First-principles data

When the Mg-Ir-Zn compound Mg3IrZn2 (space group P2/m, No. 10) is calculated with r²SCAN, the real part of the dielectric function at 633 nm is -17 and the ε″(633 nm) is 25. We ran r2SCAN+U on the silver neptunium fluoride Ag3NpF8 (space group I4/mmm, No. 139) and found that its reflectivity (450 nm) is 7 %, its reflectivity (550 nm) is 5 %, its reflectivity (633 nm) is 5 % and its reflectivity (650 nm) is 4 %.